Calculated properties

| Compound | Space group | System | Functional | Remark | Result |
|---|---|---|---|---|---|
| 4H-carborundum | - | fluorine–sulfur complex (F_i–S_C), 4H polytype, charge 0, spin 1/2, on the hexagonal site of C, about Cs symmetry, nucleus: C with 4 Si at 1.88 to 1.89 Å, 3.55 Å from the atom with the most spin, mean of 2 alike | r2SCAN on HSE06 geometries | probably depends on the cell's size; in a test radical the isotropic part was over 25% off the all-electron value | A_iso(¹³C) 26.7 MHz; axial component b of the carbon-13 hyperfine tensor (A∥ = a + 2b) 0.14 MHz |
| C | Fd-3m | Hf on C's site, charge -1, spin 1/2, about D2d symmetry, nucleus: C with 4 C at 1.53 to 1.55 Å, 4.38 Å from the atom with the most spin, mean of 8 alike | PBEsol on HSE06 geometries | - | A_iso(¹³C) 9.56 MHz; axial component b of the carbon-13 hyperfine tensor (A∥ = a + 2b) 0.30 MHz; site spin magnetisation (Voronoi-cell integration) 0.003 electrons |